Computed values

When Sb on Ge's site in AgCuHgGeS4 (I-4) (in the growth that favours it most) is calculated with r2SCAN with HSE06 band edges (remark: further charges may be stable), the formation energy in the +1 charge state with the Fermi level at the valence band maximum is 0.27 eV.
When Li on Sr's site in Sr3InRhO6 (R-3c) is calculated with r2SCAN with HSE06 band edges (remark: further charges may be stable), the (0/-1) acceptor level above the valence band is 0.84 eV and the (0/-1) acceptor level below the conduction band is 2.48 eV.
When holmium on the strontium site in Ba2O6SeSr (No. 225) (at the chemical potential limit most favorable to the defect) is calculated with r2SCAN with HSE06 band edges, the formation energy in the +1 charge state with the Fermi level at the valence band maximum is -1.53 eV.
We ran r2SCAN+U+rVV10 on Cl7SV3 (No. 8) and found that its exfoliation energy normalised by in-plane area is 14.0 meV Å⁻², its exfoliation energy E_exf is 53 meV/atom, its ΔV_vac across the monolayer is 0.22 eV, its monolayer thickness between outermost atomic centers is 2.79 Å and its bulk interlayer spacing is 5.75 Å.
When oxygen on the phosphorus site in Cd2GeP4Si (No. 82) is calculated with r2SCAN with HSE06 band edges, the N_unpaired (q = +1) is 0.00, the N_unpaired (q = 0) is 1 and the N_unpaired (q = -1) is 0.00.
We ran HSE06 on a learned potential's paths on yttrium vacancy diffusion in yttrium pentaphosphide (No. 11) (ion charge: 3, path: the easiest) and found that its migration barrier is 1.74 eV.
We ran DFT-r2SCAN on a Ba2Nb6O21Te2(001) slab (No. 12) (terminated by a half-occupied layer of O, with Ba beneath) and found that its surface energy γ is 0.77 J/m^2.
When a CCoY(100) slab (No. 131) (Co2C-terminated, with Y2C beneath and, on the other side, Y2C-terminated, with Co2C beneath) is calculated with DFT-r2SCAN, the average surface formation energy is 2.15 J/m^2 and the average isotropic surface stress (positive = tensile) is 1.1 N/m.